r²SCAN predicts that Ca2N2F (C2/c) has a mean Bader charge on calcium atoms of 1.48 e, a mean Bader charge on nitrogen atoms of -1.04 e and a mean Bader charge on fluorine atoms of -0.89 e.
r²SCAN predicts that hexagonal Sc3NiIn (#194) has a B0 of 73 GPa.